Calculated properties

Compound & Symmetry & System & Functional & Remark & Result & experimental value \\
\hline
Cd5ZnS3Se3 & Pm & neutral Cd vacancy (site 1 of 5), 24-atom cell & r2SCAN & - & computed maximum gap around the Fermi energy 1.449 eV; computed highest occupied to lowest unoccupied eigenvalue gap 0.000 eV & - \\
ScPd2Sn & - & (10-10) film, about 12 Å thick (on the ordered crystal's own axes), with Ni for the outermost Pd & r2SCAN & - & work function 3.7 eV & - \\
ScCu4Al & F-43m & - & GAM & - & density of states within about 0.4 eV of the Fermi energy 0.308 states/eV per atom & - \\
Y2TiPt3Al4 & P-4m2 & neutral Al vacancy defect (site 3 of 3), 30-atom host supercell, chemical potentials taken from the elemental phases & HSE06 & doubtful: it includes the strain energy of another functional's geometry & energy of formation 1.0 eV & - \\
In4HfSn2O12 & P1 & - & DSH & - & lowest photon energy hν with α ≥ 10 μm⁻¹ 5.238 eV; reflectivity at 589 nm 10.05 %; real part of the complex refractive index at 589 nm 1.928; 589 nm extinction coefficient 0.000; real part of the complex refractive index at 193 nm 2.265; 193 nm extinction coefficient 0.361 & - \\
Na2US3(010) surface & C2/m & 5.9 Å thick & PBEsol & - & conduction band minimum below the vacuum level 3.3 eV & - \\
GaAl2B2N5 & Imm2 & - & PBEsol & doubtful & direction-averaged hole mass m_h (harmonic mean) 0.687 m_0 & - \\
Cd4HgSSe4(100) surface & Imm2 & 8.6 Å thick & HSE06 & - & surface energy γ 0.3 J m-2 & - \\
stannite Ag2CdSnS4 & - & Bi at the S position, 1 in every 16 substituted & PBEsol+D3 & doubtful & total magnetic moment per cell 0.334 μ_B; maximum local spin moment 0.142 μ_B & - \\
Au3Cu7(100) surface & C2/m & 13.3 Å thick & PBEsol & doubtful & density of states within about 0.2 eV of the Fermi energy 0.260 states/eV per atom & - \\
copper(II) aluminate (CuAl2O4) & Fd-3m & Ir at the Al position, 25% Ir substitution & r2SCAN & - & a 8.203 angstrom; average bond length at the dopant site (6 nearest neighbors) 2.032 angstrom; ΔV/V (per-atom volumes) 4.753 % & - \\
TiNbGa6 & P4/mmm & - & HSE12s & - & density of states within about 0.4 eV of the Fermi energy 0.200 states/eV per atom & - \\
UMoC2(100) surface & Pnma & 11.2 Å thick & HSE06 & - & density of states within about 0.2 eV of the Fermi energy 0.469 states/eV per atom & - \\
HgGa4As4S & Cm & neutral Ga vacancy defect (site 3 of 4), 30-atom host supercell, chemical potentials taken from the elemental phases & HSE06 & doubtful: it includes the strain energy of another functional's geometry & energy of formation 4.4 eV & - \\
β-B3Si & - & Ge at the B position (site 4 of 4), 1 in every 24 substituted & r2SCAN & - & ΔE_sub 3.3 eV & - \\
Ti2TaBi & - & (110) thin film, thickness ≈ 12 Å, P substituted for the outermost Bi & PBEsol & - & work function 4.1 eV & - \\
Ag2MnI4 & P-42m & Ga at the Mn position, 1 in every 4 substituted & rVV10 & - & ΔE_sub 0.4 eV & - \\
Th2S3-type Ti2O3 & Pnma & - & HISS & - & computed maximum gap around the Fermi energy 1.169 eV; computed highest occupied to lowest unoccupied eigenvalue gap 1.169 eV & Ti2O3 (corundum, R-3c): band gap 0.1 eV (approximate, low-temperature insulating phase) \\
ZrRuP & P31m & - & AM05 & doubtful: the average over energy may be far from the value at the Fermi level itself, and can even change the other way & density of states within about 0.4 eV of the Fermi energy 0.523 states/eV per atom & - \\
CaLaYAg(110) surface & P4mm & 10.2 Å thick & SevenNet-l3i5 (machine-learned potential) & - & surface energy γ 0.5 J m-2 & - \\
V2Cr2GaSe8 & Imm2 & (110) surface, 5.0 Å film & r2SCAN & - & surface energy γ 0.3 J m-2 & - \\
Bi3SeS3 & P2_1/m & Cl at the Se position, 1 in every 4 substituted & PBEsol & doubtful & density of states within about 0.4 eV of the Fermi energy 0.253 states/eV per atom & - \\
LaGa4Al & Cmcm & (110) surface, 12.9 Å film & r2SCAN & - & work function 3.3 eV & - \\
Ba3ZnNi2O6 & C2 & - & PBEsol & - & formation energy per atom -1.8 eV atom⁻¹ & - \\